{"compound": "Zr3SnO8", "space_group": "P-43m", "method": "hybrid DFT (HSE06)", "calculated band gap [eV]": 5.8}
{"compound": "GeWO₄", "space_group": "C2/m, no. 12", "method": "hybrid DFT (HSE06)", "calculated band gap [eV]": 1.1}